First-principles data

Calculations on the reaction IrCp(CO)2* → Ir(CO)2* + (Cp)* on Ir(211) precovered with 7.7 NH per nm² (1.82 nm² cell) with optB88-vdW//rev-vdW-DF2 (remark: the same calculation in rev-vdW-DF2 missed its lab check on clean surfaces' barriers; the barrier may be too high, as the path starts above the reactants' lowest state) yield an activation barrier from the adsorbed reactant of 0.54 eV and an energy of the transition state relative to the gas-phase reactant of -2.20 eV. With rev-vdW-DF2, we obtain for the reaction Rh(hfac)(CO)2* → Rh(hfac)(CO)* + CO* on Rh(111) precovered with 5.7 NH per nm² (1.57 nm² cell, hfac: hexafluoroacetylacetonate) (remark: this method missed its lab check on clean surfaces' barriers) an activation barrier from the adsorbed reactant of 0.32 eV, an energy of the transition state relative to the gas-phase reactant of -2.44 eV and an energy of the transition state less that on the clean surface, both relative to the gas of 0.54 eV. With rev-vdW-DF2, we obtain for the transfer of one hydrogen atom from (CH3)3CNH2* to the surface, leaving CH3C(CH2)(CH3)NH2*, on Mo(110) initially covered with 2.3 Cp rings/nm² (1.75 nm² cell) (remark: this method missed its lab check on clean surfaces' barriers) an activation barrier from the adsorbed reactant of 0.72 eV. Calculations on the dissociation of adsorbed Ru(CO)4 to adsorbed Ru(CO)3 and CO on the Ru(0001) surface with NH preadsorbed at a coverage of 7.9 nm⁻² (1.02 nm² cell) with optB88-vdW//rev-vdW-DF2 (remark: the same calculation in rev-vdW-DF2 missed its lab check on clean surfaces' barriers; a ligand is bound by another atom than usual; the layer rearranges into a higher form than its reference, and a lower one may exist; the top lies below the separated reactants or products) yield an activation barrier from the adsorbed reactant of -0.07 eV. Calculations on the reaction Ni(Me-amd)2* → Ni(CH3NC(CH3)NCH2)(Me-amd)* + H* on Ni/Si-terminated NiSi(010) (axes b < a < c) (Me-amd: N,N'-dimethylacetamidinate) with optB88-vdW//rev-vdW-DF2 (remark: the same calculation in rev-vdW-DF2 missed its lab check; the surface itself rearranges; the barrier may be too low, as DFT didn't follow the whole path) yield an activation barrier from the adsorbed reactant of 0.99 eV and an energy of the transition state relative to the gas-phase reactant of -3.87 eV.